crystal  symmetry  method  result
Sr2Pd3AgAs4  P-4m2, No. 115  r²SCAN  mean Bader basin volume V_Bader of Sr 18.5 Å3; mean Bader basin volume V_Bader of Pd 20.3 Å3; mean Bader basin volume V_Bader of Ag 19.6 Å3; mean Bader basin volume V_Bader of As 21.8 Å3
Ba3Cu2Ga4  P-6m2  r²SCAN  mean Bader basin volume V_Bader of Ba 29.5 Å3; mean Bader basin volume V_Bader of Cu 23.7 Å3; mean Bader basin volume V_Bader of Ga 27.7 Å3
Ag5BrCl5  C2/m, No. 12  r²SCAN  mean Bader basin volume V_Bader of Ag 18.7 Å3; mean Bader basin volume V_Bader of Br 26.1 Å3; mean Bader basin volume V_Bader of Cl 25.9 Å3
Ga2Te5  I4/m, No. 87  r2SCAN+rVV10  mean Bader basin volume V_Bader of Ga 16.7 Å3; mean Bader basin volume V_Bader of Te 37.3 Å3
U3O6S2  Amm2, No. 38  r2SCAN+U  mean Bader basin volume V_Bader of U 15.5 Å3; mean Bader basin volume V_Bader of O 15.1 Å3; mean Bader basin volume V_Bader of S 27.8 Å3
LaCuAl6  P4/mmm, No. 123  r²SCAN  mean Bader basin volume V_Bader of La 23.4 Å3; mean Bader basin volume V_Bader of Cu 24.6 Å3; mean Bader basin volume V_Bader of Al 17.0 Å3
CaMg3Zn8  P3m1, No. 156  r²SCAN  mean Bader basin volume V_Bader of Ca 13.3 Å3; mean Bader basin volume V_Bader of Mg 7.1 Å3; mean Bader basin volume V_Bader of Zn 21.0 Å3
Na2Se·5H2O  Cmcm, No. 63  r2SCAN+rVV10  mean Bader basin volume V_Bader of Na 8.8 Å3; mean Bader basin volume V_Bader of O 19.7 Å3; mean Bader basin volume V_Bader of H 2.4 Å3; mean Bader basin volume V_Bader of Se 38.5 Å3